| compound | symmetry | system | method | remark | result |
|---|---|---|---|---|---|
| Si(111)–SiO2 interface | - | Si atom (bonded to 1 H at 1.48 Å, 2 O at 1.64 to 1.65 Å and 1 Si at 2.34 Å; 1.4 Å into the amorphous SiO2 from the interface) in a stack | PBEsol ΔSCF on HSE06 geometries | atoms' shifts narrowly missed their lab check; one small model of the interface; the frozen core made Si's shifts 12% too large in test molecules; includes this model's interface dipole | core-level Si 2p binding-energy shift (relative to the mean line inside the Si) 1.89 eV; initial-state part of the Si 2p shift (relative to the mean line inside the Si) 0.69 eV; final-state (screening) part of the Si 2p shift (relative to the mean line inside the Si) 1.20 eV |
| amorphous SiO2 capped with amorphous Y2O3 | - | Si atom (bonded to 4 O at 1.60 to 1.63 Å; 6.2 Å into the amorphous SiO2 from the interface) in a stack | PBEsol ΔSCF on HSE06 geometries | atoms' shifts narrowly missed their lab check; one small model of the interface; the frozen core made Si's shifts 12% too large in test molecules | core-level Si 2p binding-energy shift (relative to the mean line inside the amorphous SiO2) 0.00 eV; initial-state part of the Si 2p shift (relative to the mean line inside the amorphous SiO2) -0.04 eV; final-state (screening) part of the Si 2p shift (relative to the mean line inside the amorphous SiO2) 0.04 eV |
| 4H-SiC | P63mc | C on Si's site next to P on Si's site, 4H polytype, charge +1, on the Si site with 4 C at 1.88 to 1.89 Å, atom: Si with 4 C at 1.88 to 1.95 Å, 3.1 Å from the defect | PBEsol ΔSCF on r²SCAN geometries | such values missed their lab check; the frozen core may make Si's shifts 10 to 20% too large | core-level Si 2p binding-energy shift (relative to the same site in the perfect crystal) 0.51 eV; core-level Si 2p binding-energy shift (relative to the mean over Si's sites in the perfect crystal) 0.49 eV |
| zinc-blende SiGe | F-43m | B on Ge's site next to P on Ge's site, an ordered alloy, charge 0, atom: Si with 1 B at 2.09 Å, 1 P at 2.42 Å and 2 Ge at 2.44 Å, 2.1 Å from the defect | r²SCAN ΔSCF | such values missed their lab check; one k-point can split like atoms by about 0.3 eV; the frozen core may make Si's shifts 10 to 20% too large | core-level Si 2p binding-energy shift (relative to the perfect crystal) 0.54 eV; initial-state part of the Si 2p shift (relative to the perfect crystal) 0.47 eV; final-state (screening) part of the Si 2p shift (relative to the perfect crystal) 0.07 eV |
| HfO2/SiO2 (IL)/Si(001) | - | Si atom (bonded to 1 O at 1.70 Å and 2 Si at 2.42 to 2.43 Å; 0.0 Å from the defect's centre; 0.1 Å into the Si from the Si/SiO2 interface at the channel's lower face) at a Si dangling bond (backed by two Si and one O) (charge -1; 0.1 Å into the Si from the Si/SiO2 interface at the channel's lower face) in a stack | HSE06 ΔSCF | atoms' shifts narrowly missed their lab check; one small model of the interface; the frozen core made Si's shifts 12% too large in test molecules | core-level Si 2p binding-energy shift (relative to the same atom without the defect) -1.63 eV |
| nitrided SiO2 layer on the basal faces of 4H-SiC | - | Si atom (bonded to 4 C at 1.85 to 1.91 Å; 3.6 Å from the defect's centre; 5.7 Å into the 4H-SiC from the interface at the Si face (0001) of 4H-SiC) at interstitial H (charge -1; 7.1 Å into the 4H-SiC from the interface at the C face (000-1) of 4H-SiC) in a stack | PBEsol ΔSCF on HSE06 geometries | atoms' shifts narrowly missed their lab check; one small model of the interface; the frozen core made Si's shifts 12% too large in test molecules | core-level Si 2p binding-energy shift (relative to the mean line inside the 4H-SiC without the defect) -0.32 eV; initial-state part of the Si 2p shift (relative to the mean line inside the 4H-SiC without the defect) -0.32 eV; final-state (screening) part of the Si 2p shift (relative to the mean line inside the 4H-SiC without the defect) 0.00 eV |
| HfO2 on Si(001) | - | Si atom (bonded to 1 O at 1.67 Å, 2 Si at 2.39 to 2.45 Å and 1 Hf at 2.93 Å; 1.4 Å from the defect's centre; 0.2 Å into the Si from the interface) at an O vacancy (charge 0; 0.9 Å into the amorphous HfO2 from the interface) in a stack | HSE06 ΔSCF | atoms' shifts narrowly missed their lab check; one small model of the interface; the frozen core made Si's shifts 12% too large in test molecules | core-level Si 2p binding-energy shift (relative to the mean line inside the Si without the defect) 0.18 eV |
| low quartz (SiO2) | - | vacancy-S pair (Va_{Si}–S_{O}), charge -2, atom: Si with 4 O at 1.64 to 1.90 Å and 1 S at 2.13 Å, 1.8 Å from the defect | PBEsol ΔSCF on r²SCAN geometries | such values missed their lab check; the frozen core may make Si's shifts 10 to 20% too large | core-level Si 2p binding-energy shift (relative to the perfect crystal) -2.22 eV |